Calculated properties

tungsten silicide in I4/mmm, Sc_W at the (110) stacking fault, R = 1/4[11̄1] | r2SCAN (remark: not checked against measurements) | segregation energy (on the site nearest the fault plane, negative if bound): -0.524 eV
gas-phase reaction CH3C(O)OH + Si(NH2)4 → NH3 + Si(NH2)3(OC(O)(CH3)), second reactant: a molecular model of an amino group; surface modeled: silicon nitride | CCSD(T)//ωB97X-D3(BJ) (remark: not checked against measurements) | reaction enthalpy at 298 K: -46.0 kJ/mol
gas-phase reaction Ni(MeCp)2 + H2 → Ni(MeCp)H + MeCpH | r²SCAN-D4//PBE0-D3(BJ) (remark: not checked against measurements; the saddle lies below the separated products; oxidative addition wasn't searched) | activation enthalpy at 298 K (one step, from separated reactants): 135.8 kJ/mol
tantalum monocarbide in Fm3̄m, diffusion of interstitial H | PBEsol on rescaled r²SCAN geometries (remark: not checked against measurements) | migration barrier for diffusion in three dimensions (without zero-point energy): 0.27 eV | migration barrier for diffusion in three dimensions (with zero-point energy from r2SCAN): 0.14 eV
amorphous Al₂O₃ with 7.2×10¹⁴ OH/cm², reaction O-H* + MoCl5 → O-MoCl4* + HCl at a full inhibitor layer of butylphosphonic acid (bound by BuPO3H2 + OH* → PC4H10O3* + H2O; 5.4 per nm²), 1.11 nm² periodic slab model | r²SCAN+rVV10 (remark: not checked against measurements; from a constrained structure, not a true saddle; one patch of a glass that a learned potential made; the reference layer relaxed to a lower form; the slab has a lower form) | transition-state energy (relative to the separated reactants): 8.91 eV | activation barrier (from the adsorbed state): 9.43 eV | shift of the transition-state energy by the inhibitor (inhibited less uninhibited surface, each at its best site): 10.23 eV
amorphous SiO₂ with 4.1×10¹⁴ OH/cm², WCl5 adsorbed on a full inhibitor layer of bis(dimethylamino)dimethylsilane (bound by SiMe2(NMe2)2 + H* → SiC4H12N* + C2H7N; 2.1 per nm²), less one molecule per cell,, 1.45 nm² periodic slab model | rev-vdW-DF2//r²SCAN+rVV10 (remark: not checked against measurements; a better pose may have been missed; one patch of a glass that a learned potential made; the reference layer relaxed to a lower form; the slab has a lower form) | molecular adsorption energy (negative if bound): -0.80 eV
gaseous 1-C4F8, name: octafluoro-1-butene | r²SCAN-D4//ωB97X-D3(BJ) | adiabatic ionization energy: 10.00 eV
low-density a-InGaZnO₄ model with ρ = 4.75 g·cm⁻³, O atom (bonded to 1 Ga and 2 Zn; 3.11 Å from the defect) at an O vacancy holding one H (charge +1; as H on metal; the missing O was bonded to 1 Ga and 3 Zn; nearest metals Ga at 1.7 Å, Zn at 2.0 Å, Zn at 2.3 Å, Zn at 2.6 Å and Ga at 3.8 Å) | r2SCAN (remark: such values missed their lab check; a learned potential made the glass) | quadrupole coupling C_Q of ¹⁷O: 3.73 MHz | field-gradient asymmetry η: 0.64
reaction Ru(C6H6)(chd)* → Ru(cyclo[CH2CHCHCHCHCH])(C6H6)* + H* on Ru(0001) precovered with 1.3 chd per nm², 1.59 nm² cell, chd: 1,3-cyclohexadiene | harmonic transition-state theory on rev-vdW-DF2 (remark: this method missed its lab check on clean surfaces' barriers; the search may have missed a lower arrangement of the layer; any barrier to entering the layer is left out; may be too fast, as any rise to the separated fragments isn't counted) | log10 of the reaction probability per collision from the gas (300 °C, if the layer doesn't block it): -1.5
elemental silicon-I, defect pair of substitutional B and substitutional Ga, charge -1, spin 1/2, about C3v symmetry, nucleus: Si with 4 Si at 2.36 to 2.37 Å, 5.77 Å from the atom with the most spin, mean of 3 alike | HSE06 (remark: probably depends on the cell's size; the isotropic part lacks core polarization) | isotropic ²⁹Si hyperfine coupling a: -2.75 MHz | axial ²⁹Si hyperfine coupling b (A∥ = a + 2b): -1.47 MHz
tetragonal (P42/nmc) HfO2 with Dy on 18.8% of the cation sites and compensating vacancies on 4.69% of the O sites, stress-free, one quasi-random Hf26Dy6O61 cell | LDA (remark: not checked against measurements; the tetragonal cell is distorted, and is tetragonal only on average; nearer to cubic than to tetragonal) | mean optical permittivity: 5.03
gaseous AlI3⁺, doublet, cation of: aluminium triiodide | ωB97X-D3(BJ) | zero-point energy: 0.081 eV